When interstitial fluorine in an amorphous HfO2 stack between TiN(001) electrodes (interface #1, 1.7 Å from the electrode's outermost atomic layer, 8.6×10¹³/cm²) is calculated with GGA-PBEsol (remark: one site in one model; includes a wider rearrangement of the stack; not checked against measurements), the formation energy at the metal gate Fermi level, chemical potential from F2 molecules is -3.91 eV.